Calculated properties

Formula & Method & Remark & ΔH_diss(298 K) [kJ/mol] \\
\hline
gas-phase reaction [GaMe2(NEtMe)]2 → 2 GaMe2(NEtMe) & CCSD(T)//PBE0-D3(BJ) & not checked against measurements & 196.6 \\